GeSn<sub>5</sub>N<sub>8</sub> (I-4)
functional: PET-OMat-S (machine-learned potential)
compression modulus: 90 GPa